Compound & Space group & Case & Method & Remark & Result \\
\hline
zincblende AsGa & F$\bar{4}$3m & N–vacancy complex (NAs–VAs), total magnetization (μB): 0 for q = +1, 1 for q = 0 & HSE & one charge is never the lowest (negative U); such values missed their lab check & relaxation energy (charge +1, from the geometry of charge 0) 0.50 eV; Huang Rhys factor (charge +1, from the geometry of charge 0) 35; effective phonon energy (charge +1, along the +1/0 configuration coordinate) 14 meV; relaxation energy (charge 0, from the geometry of charge +1) 0.51 eV; Huang Rhys factor (charge 0, from the geometry of charge +1) 35; effective phonon energy (charge 0, along the +1/0 configuration coordinate) 14 meV \\
polar orthorhombic (Pca21) ZrO2 & - & clamped to the polar phase's (011) plane at -3% biaxial strain, in its own lowest orientation & r²SCAN & not checked against measurements & energy relative to the polar Pca21 film 0.0 meV per formula unit \\
H-terminated Si(100)-(2×1) (one H per dimer atom) & - & one impact of a neutral 50 eV Ar atom, 75° off-normal incidence, trajectory 1.61 Å from H sitting 1.4 Å above the top and 0.75 Å from H sitting 1.4 Å above the top, 0 K substrate, depths referenced to the uppermost host atom, positive downward, negative above it & r2SCAN molecular dynamics & one trajectory, not a mean & distance from the projectile to its nearest atom (at 175.3 fs) 3.41 Å \\
amorphous InGaO_x (In/Ga = 1/5) & - & Ga atom (neighbours O at 1.82, 1.87 and 1.91 Å; nearest metal Ga at 2.85 Å; 2.47 Å from the defect) with the most spin in its sphere at an O vacancy holding one H (charge 0; as H on metal; the missing O was bonded to 3 Ga; nearest metals Ga at 1.9 Å, Ga at 1.9 Å, Ga at 2.5 Å, Ga at 3.3 Å and Ga at 3.5 Å) & r²SCAN & not checked against measurements; a learned potential made the glass; this method's Ga and In couplings were 30 to 70% too small in two measured radicals; the isotropic part lacks core polarization; this form is never the stable one in HSE06 & isotropic ⁶⁹Ga hyperfine coupling 2367 MHz; principal ⁶⁹Ga hyperfine value (smallest in size) 2291 MHz; principal ⁶⁹Ga hyperfine value (middle in size) 2298 MHz; principal ⁶⁹Ga hyperfine value (largest in size) 2513 MHz \\
interstitial O atom near the interface of a SiO$_{2}$ layer on Si(111) & - & 2.9 Å from interface 1 on the a-SiO$_{2}$ side, q = 0: 1 O + 1 Si neighbours, q = -2: 2 Si neighbours & HISS & one site in one model; includes a wider rearrangement of the stack; the same calculation in HSE06 missed its lab check & transition level above valence band of Si (0/-2) 0.35 eV \\
Br-substituted a-HfO$_{2}$ that started with 6.7 OH per nm², with 1.7 Br per nm² replacing OH & - & recoil ejection of HfBr from the surface, center-of-mass impulse on HfBr along the outward normal, with its Hf atom 2.58 Å below the highest atom and 5 Hf-O bonds to the substrate, cell area 1.19 nm², T = 0 K & r²SCAN & a learned potential made the glass & mean length of its Hf-O bonds to the surface (before the kick) 2.14 Å; Hf-Br bond length within the group (before the kick) 2.61 Å; total Bader charge of the group (before the kick) 1.88 e; Bader charge of the kicked Hf (before the kick) 2.56 e; mean Bader charge of the O bonded to it (before the kick) -1.32 e \\
CTi & Fm$\bar{3}$m & vacancy-assisted Hf migration, substituting for Ti, as a complex with a vacant Ti site & optB86b-vdW on r2SCAN geometries & the same calculation in r2SCAN missed its lab check; a lower path may be missing & activation energy of diffusion at a fixed vacancy concentration 5.75 eV \\
gas-phase protolytic ligand exchange between IrCl3 and (CH3)3CNH2 forming Ir((CH3)3CNH)Cl2 and HCl & - & - & ωB97X-D3(BJ) & - & Ir-N distance (new bond in the first product) 1.78 Å; Ir-N Mayer bond order (new bond in the first product) 1.48; Hirshfeld charge on the Ir in the first product 0.16 e; H-Cl distance (new bond in the second product) 1.28 Å; H-Cl Mayer bond order (new bond in the second product) 0.99 \\
clean Co(0001) single-crystal surface & - & ordered monolayer of the amine C10H6F17N (R-NH2 → RNH2*, R = 1H,1H,2H,2H-perfluorodecyl), 1-molecule cell, 3.17 molecules/nm² & BEEF-vdW on rev-vdW-DF2 geometries & not checked against measurements & reaction energy per molecule (from the uncoated surface and the gas, negative if favourable) -1.31 eV; work function of the uncoated surface 5.14 eV \\
Ge on W's site in amorphous W39Si23N38 & - & mean over sites & RPBE on r2SCAN geometries & not checked against measurements; a learned potential made the glass; other atoms move most in some hops; some hops don't start from their lowest state; some hops end in hardly any well; sites were chosen for an easy hop of the host's atom & barrier to hop into a neighbouring W vacancy 0.59 eV \\
diffusion of the pair of substitutional Ru and a vacancy on Rh sites in bulk CsCl-type RhAl & - & - & r²SCAN & not checked against measurements & migration barrier 4.25 eV \\
silanol-terminated SiO$_{2}$ (α-cristobalite, (101) face) with 4.9 single ≡Si–OH sites per nm² & - & Si atom (in C5H14OSbSiTe; bonded to 3 C and Te) of the adsorbed product of the step O-Sb(OEt)2* + Te(SiMe3)2 → O-Sb(OEt)(Te(SiMe3))* + SiMe3(OEt) (earlier: Sb(OEt)3 binds at O-H and loses OEt as EtOH), at a coverage of 0.61/nm² & r2SCAN+rVV10 & the product may have lower forms & shortest bond length Si-C 1.86 Å; longest bond length Si-C 1.87 Å; bond length Si-Te 2.54 Å; height above the adsorbate-free surface's top heavy atom 2.8 Å \\